First-principles data

YAg2 (I4/mmm) by PBEsol → c 9.114 Å [experiment: a = 3.701, c = 9.201 Å (MoSi2 type)]
K2NiF4-type distrontium ruthenate by HSE06+D3 → μ_spin(Ru) 0.99 μB